Simulation summary

When YLa4ON4 in C2/m is calculated with r2SCAN+rVV10, the shear elastic modulus is 77 GPa and the Young's modulus is 196 GPa.
When Ga4Ag3Se8 in P-4 is calculated with r2SCAN+rVV10, the E_f is -0.49 eV/atom.
When a (110)-oriented surface of Lu2Sr3Si3O12 in Ia-3d is calculated with r2SCAN+rVV10, the VBM depth below vacuum is 4.09 eV.
When InNHF in P21 is calculated with HSE06+D3, the computed band gap E_g is 2.47 eV.
When Gd4Si2O7S3 in I41/amd is calculated with r²SCAN (remark: the magnetic order is undecided), the largest site-resolved magnetic moment is 6.90 μ_B, the saturation magnetization is 0.00 T and the min(E_non-FM) − E_FM is -2 meV per magnetic atom.
When interstitial H in C54 TiGe2 in Fddd is calculated with r2SCAN+rVV10 (remark: sensitive to the k-mesh), the binding energy of an extra hydrogen atom to the host lattice is -0.59 eV.
When ordered In3AsSe2.5S0.5 in P1 is calculated with r2SCAN+rVV10, the density is 5.17 g/cm^3, the formation energy ΔE_cp relative to the most competing phases is 22 meV atom⁻¹ and the atomization energy per atom is 3.33 eV/atom.
We ran r²SCAN on a (211)-oriented surface of Pt3Ca5 in I4/mcm and found that its vacuum work function is 2.76 eV.
We ran r²SCAN on a (11-20)-oriented surface of 4H-GaAs in P63mc and found that its VBM depth below vacuum is 5.28 eV. Experimentally, GaAs (F-43m) has an ionisation energy of 5.5 eV (sum of gap and electron affinity).
When Cu9O10 in P-1 is calculated with r2SCAN+U+rVV10, the density is 6.16 g/cm^3 and the formation energy ΔE_cp relative to the most competing phases is 75 meV atom⁻¹.
We ran r²SCAN on RuZr2ThBa24O32 in P4/mmm and found that its net magnetic moment μ is 0.07 μB per atom.
We ran r²SCAN on a (112)-oriented surface of Al2ZrGe in I4/mmm and found that its specific surface energy is 0.93 J/m².
When Ti3B2N2 in R-3m is calculated with r²SCAN, the net magnetic moment μ is 0.00 μB per atom.
We ran r²SCAN on ThPd3 in Pm-3m and found that its bulk modulus B_0 is 148 GPa.
We ran r²SCAN on Sn2Pd2SmPr3O14 in Pmm2 (remark: 4f moments left out) and found that its net magnetic moment μ is 0.00 μB per atom.
When Zr2TeI2 in Cm is calculated with rev-vdW-DF2, the computed band gap E_g is 0.00 eV.